Calculated properties

## trigonal Al2Cu3Hf2Rh (#156)
r²SCAN+rVV10 results
formation energy: -0.51 eV/atom